DFT results

- amorphous InGaZnO4 (cooled at 270 K/ps), O atom (bonded to 2 Ga and 1 Zn; 2.79 Å from the defect) at an O vacancy holding two H (charge +2; as one H on metal and a hydroxyl; the missing O was bonded to 1 In, 1 Ga and 2 Zn; nearest metals Ga at 1.8 Å, In at 2.1 Å, Zn at 2.4 Å, Zn at 2.5 Å and In at 3.5 Å): r²SCAN (remark: not checked against measurements; a learned potential made the glass; without the cell's charged background, about 0.2 eV higher per unit of positive charge; with the core hole its sign may differ) O 1s XPS binding energy shift (initial-state approximation) referenced to the mean of all O sites in the defect-free film 0.72 eV, initial-state O 1s core-level binding energy shift relative to the same atom in the defect-free structure 0.25 eV
- amorphous In-Ga-Zn-O (In:Ga:Zn = 1:3:2), O atom (bonded to 1 In, 1 Ga and 2 Zn; 2.94 Å from the defect) at interstitial H (charge -1; as H on metal; nearest metals Zn at 1.6 Å, Ga at 2.2 Å, Zn at 2.7 Å, Ga at 2.9 Å and In at 3.0 Å): r²SCAN (remark: not checked against measurements; a learned potential made the glass; usually not the lowest form at this charge; without the cell's charged background, about 0.2 eV higher per unit of positive charge; with the core hole its sign may differ) O 1s XPS binding energy shift (initial-state approximation) referenced to the mean of all O sites in the defect-free film -0.30 eV, initial-state O 1s core-level binding energy shift relative to the same atom in the defect-free structure -0.23 eV